Computed values

gas-phase dissociative ionization e⁻ + InMe2(OPh) → InMe(OPh) + CH3⁺ + 2 e⁻ by PBE0-D3(BJ)//ωB97X-D3(BJ) (remark: not checked against measurements) => thermodynamic threshold (T = 0 K) 12.56 eV
slab model of the orthorhombic Pbcn ZrO2 (010) surface (free-standing, 2 cation layers), Miller indices referred to a 5.0 × 5.6 × 5.2 Å cell, clean surface by r2SCAN+rVV10 (remark: not checked against measurements; the Pbcn crystal isn't quite a minimum; the film left that phase as it relaxed, and what it became depends on the search) => mean bond length of surface oxygen with 2 cation neighbours 2.02 Å, mean Bader charge qB of μ_2-O at the surface -1.27 e, mean bond length of surface oxygen with 3 cation neighbours 2.12 Å, mean Bader charge qB of μ_3-O at the surface -1.33 e
added Ca atom in a-SiBCN (8% H), mean of per-cell minimum-energy sites by DD-PBE0 on r2SCAN geometries (remark: not checked against measurements; the glass is a bond-switching model; the guest binds to a flaw of the glass in some cells; a charge between them is left out, as it didn't stay on the guest) => (0/+2) charge transition level above the VBM 1.42 eV
SrTiO3–BaTiO3 perovskite superlattice with (001) orientation, alternating 3 and 1 cation planes, zero stress by r2SCAN+rVV10 (remark: not checked against measurements) => formation energy relative to 0.75 perovskite SrTiO3 + 0.25 perovskite BaTiO3 12.1 meV per formula unit
gaseous NiI2 by ωB97M-V//PBE0-D3(BJ) => ground-state spin multiplicity, M = 2S + 1 3
silicon–rubidium neutral-atom pair in isolation, lowest electronic state found, head-on collision, vs. center-of-mass energy by scalar-relativistic MP2 (remark: not checked against measurements) => minimum internuclear distance at a collision energy of 1 eV 2.248 Å, minimum internuclear distance at a collision energy of 3 eV 2.004 Å, minimum internuclear distance at a collision energy of 10 eV 1.650 Å, minimum internuclear distance at a collision energy of 30 eV 1.349 Å, minimum internuclear distance at a collision energy of 100 eV 1.032 Å, minimum internuclear distance at a collision energy of 300 eV 0.744 Å
BH adlayer on the Ru(0001) surface, surface cell area 1.02 nm² by RPBE//rev-vdW-DF2 (remark: lies above a mixture of thinner and denser layers in rev-vdW-DF2) => mean reaction energy per adsorbate for forming the adlayer from BH3(g) and H2(g), at 3.9 nm⁻² -1.56 eV, mean reaction energy per adsorbate for forming the adlayer from BH3(g) and H2(g), at 9.8 nm⁻² -1.57 eV
4H-SiC in P63mc, Al migration by the interstitial mechanism, path: the lowest for long-range travel within one plane, charge +1 by DFT-PBEsol (remark: a rival form or path lies close; not checked against measurements) => migration volume ΔVm = ∂Em/∂P 0.8 Å³, biaxial strain sensitivity of the activation energy for migration, (001) plane, tension positive -136 meV/%, lower limit over orientations of the slope of hopping barrier versus tensile strain, uniaxial loading along [100] -142 meV/%, largest (most positive) strain coefficient of the migration energy among orientations, under uniaxial tension along [100] 69 meV/%
hydroxylated α-cristobalite SiO2(101) (single silanols, 4.9 OH/nm²), C atom (in a molecule with no bond to the surface; bonded to 3 H and C; one of 2 alike) of intact adsorbed acetone, adsorbed at a surface density of 0.61 × 10¹⁴ per cm² by r2SCAN+rVV10 => length of the shortest carbon–hydrogen bond 1.09 Å, d_max(C–H) 1.10 Å, C–C bond length 1.49 Å, z − z(top heavy atom of the adsorbate-free surface) 1.7 Å
single F-for-Ti substitution 4.2 Å deep in the Si-terminated C49-TiSi2(021) slab, axes a < c < b, F relaxes off the site by BEEF-vdW on rescaled rev-vdW-DF2 geometries (remark: the same calculation in rev-vdW-DF2 missed its lab check on pure metals; the real surface would probably be partly covered by its own adatoms) => substitution energy of F for Ti (F referenced to gas-phase HF minus ½ H2, Ti to solid Ti) 4.77 eV, segregation energy relative to the equivalent site 4.5 Å below the surface (negative if this site is favored) 0.49 eV
(2×1)-reconstructed Si(100) surface with each dimer atom capped by one H, Si atom (in C4H13N2Si; bonded to H and 2 N, and to Si of the surface) of the adsorbed product of the step Si-H* + SiH(NMe2)3 → Si-SiH(NMe2)2* + HNMe2, adsorbed at a surface density of 0.85 × 10¹⁴ per cm² by r2SCAN ΔSCF on r2SCAN+rVV10 geometries (remark: its lab check passed, but had no case like this; the product may have lower forms) => Si 2p3/2 XPS binding energy referred to the vacuum level of the surface before adsorption and calibrated to a single measured peak 104.98 eV, ΔBE(Si 2p3/2) vs. the substrate peak 1.13 eV, initial-state component of the Si 2p3/2 binding energy shift with respect to the substrate line 0.02 eV, core-hole screening contribution to the Si 2p3/2 BE shift relative to the substrate signal 1.11 eV
near-interfacial V_O in an amorphous HfO2/InGa3Zn2O8 bilayer, both layers amorphous, 1.4 Å into the amorphous InGa3Zn2O8 from interface 1, total charge +2, reaction: H in the O vacancy + H on a nearby anion → the vacancy + H2 by r2SCAN + transition-state theory with a kT/h prefactor (remark: one path at one site in one model; not checked against measurements) => log10 of the ZPE-corrected forward rate constant in s⁻¹ at 125 °C 5.2, log10 of the ZPE-corrected forward rate constant in s⁻¹ at 400 °C 8.6, zero-point-corrected log10 of the reverse reaction rate in s⁻¹ at 125 °C 4.4, zero-point-corrected log10 of the reverse reaction rate in s⁻¹ at 400 °C 8.1
amorphous HfO2 with 6.7 OH per nm², (cyclopentadienyl)tris(dimethylamido)hafnium adsorbed on a full inhibitor layer of ethanethiol (bound by EtSH + OH* → C2H5S* + H2O; 3.3 per nm²), less one molecule per cell,, 1.19 nm² cell by transition-state theory on r2SCAN+rVV10 (remark: not checked against measurements; one patch of a glass that a learned potential made; with estimated vibrations) => Arrhenius desorption activation energy of the intact molecule at 250 °C 1.10 eV, log₁₀ of the Arrhenius prefactor for desorption of the intact molecule, in s⁻¹, at 250 °C 19.1, log10 of the molecular desorption rate constant in s⁻¹ at 150 °C 6.0, log10 of the molecular desorption rate constant in s⁻¹ at 250 °C 8.5, log10 of the molecular desorption rate constant in s⁻¹ at 350 °C 10.2
low-density a-InGaZnO4 model with ρ = 4.75 g·cm⁻³, Zn atom (bonded to 4 O at 1.85 to 2.05 Å), quenched structure 6, no defects by LAK on r2SCAN geometries (remark: such values missed their lab check; a learned potential made the glass; the sign means little, as η is near 1) => nuclear quadrupole coupling constant C_Q of ⁶⁷Zn -32.3 MHz
3C-Ag, V_Ag-mediated Pd_Ag diffusion, path: the lowest for long-range travel by RPBE => migration barrier 0.90 eV
single rhenium atom on free-standing graphene with a divacancy whose 4 rim carbons each carry one H by r2SCAN+rVV10 (remark: this method missed its lab check; the highest hop lies on one face, not in the crossing) => transition-state energy for passing through the sheet, relative to bulk Re 7.41 eV, transition-state energy of through-layer migration, adatom on the pristine layer as reference -0.38 eV
α-Al2O3 in R-3c, hydrogen at an interstitial site adjacent to a substitutional magnesium impurity at the aluminum site (H_i–Mg_Al), charge +2, spin 1, about C1 symmetry, nucleus: Al with 6 O at 1.83 to 2.01 Å, 1.99 Å from the atom with the most spin by PBEsol on HSE06 geometries (remark: the isotropic part lacks core polarization) => isotropic hyperfine parameter a for ²⁷Al -11.2 MHz, ²⁷Al anisotropic hyperfine constant b (A∥ = a + 2b) -0.33 MHz
an isolated pair of neutral Ta and Bi atoms, lowest electronic state found, spin-unrestricted by scalar-relativistic r2SCAN => net number of unpaired spins at a separation of 1 Å 0.00, net number of unpaired spins at a separation of 1.1 Å 0.00, net number of unpaired spins at a separation of 1.2 Å 2, net number of unpaired spins at a separation of 1.3 Å 2, net number of unpaired spins at a separation of 1.4 Å 2, net number of unpaired spins at a separation of 1.8 Å 2
[Ag(S2O3)2]³⁻ anion in water, linear, singlet, ligand bound by 2 S; ligand, in any protonation state: thiosulfate by B3LYP-D4/C-PCM with no outer waters => zero point energy EZP 74.4 kJ mol⁻¹, coordination number of Ag 2
Pt(CH2)(CH3)(cod) adsorbed on Si-terminated PtSi(011) (axes b < a < c), cod: 1,5-cyclooctadiene by rev-vdW-DF2 => closest Pt(ads)–Si(surf) contact 2.31 Å, shortest platinum-platinum bond from adsorbate to surface 3.00 Å, closest C(ads)–Si(surf) contact 1.83 Å, maximum Pt-C bond length within the adsorbate 2.29 Å, r_max(C–C), adsorbate-internal bonds 1.59 Å
Mg2Ir5BeB2 in P4/mbm, r2SCAN structure by DFT-HSE06 => ballistic conductance per unit area across the (001) plane 0.847 ×10¹⁵ S/m², ballistic conductance per unit area across the (100) plane 0.391 ×10¹⁵ S/m², ballistic conductance per unit area across the (110) plane 0.375 ×10¹⁵ S/m², ballistic conductance per unit area across the (101) plane 0.822 ×10¹⁵ S/m², ballistic conductance per unit area across the (111) plane 0.799 ×10¹⁵ S/m²
4-layer stack of InSe in AbbA BccB CbbC AccA stacking, stacking sequence read from the bottom up, capital letters denote anions by DFT (LDA) (remark: not checked against measurements) => a (constrained to the monolayer lattice constant aML) 3.951 Å, electrostatic potential jump from the vacuum below to the vacuum above 0.0 mV, vertical 2D polarization (up is positive) 0.000 pC/m
hydrogenated amorphous silicon, with 10% H (modelled as H12Si108), reaction Si-Si + NH3 → Si-NH2 + H-Si of one molecule with one Si-Si bond, at one 2.33 Å bond picked as typical, with the attacked Si bonded to 4 Si, and the leaving Si to 4 Si at angles of 98°, 99° and 102° to the bond by r2SCAN+rVV10 (remark: this method missed its lab check on reaction energies; a learned potential made the glass; other bonds change too; some cells of the glass have a lower form) => product-state energy with the free molecule plus empty glass as the zero of energy (negative = more stable) 1.42 eV
gas-phase reaction HfCpCl3 + cyclo[OSiH2OSiH2OSiH2OSiH2] → Hf(OSiH2OSiH2OSiH2OSiH2(cyclo[CHCHCHCHCH]))Cl3, second reactant: a molecular model of a siloxane ring of four Si; surface modeled: silica by PW6B95-D3(BJ)//ωB97X-D3(BJ) (remark: not checked against measurements; another of the model's groups binds in the highest saddle, which may lie too low) => Δ‡H at 298 K (singlet PES, referenced to separated reactants) 140.8 kJ mol⁻¹
wurtzite GaN in P63mc, Sc on Ga's site next to a vacancy of Ga, net spin 3 μB at charge 0 and 2 μB at charge -1 by DFT-r2SCAN (remark: the spin is unsure; from an extrapolated curve; such barriers missed their lab check, and real ones can be far lower) => classical barrier to electron trapping by the defect in charge state 0, from configuration-coordinate curves 0.98 eV, classical hole trapping barrier from configuration-coordinate potential energy curves, defect charge -1 before capture 0.16 eV
Mo3Pd2N in P4132, r2SCAN structure by DFT-PBEsol => product of bulk resistivity and electron mean free path, ρ₀λ, for constant mean free path 50.8 ×10⁻¹⁶ Ω m²
loss of one I atom from adsorbed TaI4 to the surface, forming TaI3* and I*, on Al-terminated Al3Ta(110) by r2SCAN+rVV10//rev-vdW-DF2 (remark: this method puts whole depositions too far uphill) => surface reaction energy ΔE, each adsorbate in its own cell -0.38 eV
AlCl3 adsorbed on hydroxylated β-Ga2O3(010), with 5.8 terminal OH and 5.8 bridging OH per nm², coverage 0.73 per nm², reacted: split into AlCl2 (on O) and Cl (on Ga), 1 Al-Cl bond opened by rev-vdW-DF2//r2SCAN+rVV10 (remark: not checked against measurements; counts from the monomer, though the vapour can be largely dimers; other products may be lower) => energy of reactive adsorption from the gas phase, negative for exothermic adsorption -2.72 eV
ordered Hf0.5Zr0.5O2 in P21, substitutional phosphorus impurity at the oxygen site (P_O), ordered alloy, substitution at a 2a site surrounded by 2 zirconium, 1 hafnium and 1 oxygen atoms, on average 2.21 Å away by DFT-r2SCAN => minimum P–O interatomic distance in charge state +5 1.59 Å, off-centre displacement of the P atom at charge +5 1.42 Å, minimum P–O interatomic distance in charge state +3 1.65 Å, off-centre displacement of the P atom at charge +3 1.14 Å, minimum P–O interatomic distance in charge state +1 1.74 Å, off-centre displacement of the P atom at charge +1 0.76 Å
lone Re atom on a substrate-free h-BN monolayer having a single vacancy at an N site, deposited from above, final relaxed position by r2SCAN+rVV10 (remark: this method missed its lab check) => z (mid-plane of the sheet = 0) 1.63 Å
Heusler Ni2TiIn, after r2SCAN structural relaxation by r2SCAN + spin-orbit coupling (remark: the lattice has imaginary phonons at 295 K in one or more functionals) => average Fermi velocity 3.25 ×10⁵ m/s
Co (0001), bare, reaction CoCp2 → C10H9Co* + H* (by C-H scission; CoCp2 = bis(cyclopentadienyl)cobalt) at a full inhibitor layer of aniline (bound by aniline → C6H6N* + ½ H2; 2.0 per nm²), less one molecule per cell,, 1.47 nm² supercell by r2SCAN+rVV10 (remark: an unconfirmed saddle) => interatomic distance between the reacting carbon and hydrogen atoms at the transition state 1.46 Å, interatomic distance between the reacting hydrogen and cobalt atoms at the transition state 1.55 Å, interatomic distance between the reacting carbon and cobalt atoms at the transition state 1.92 Å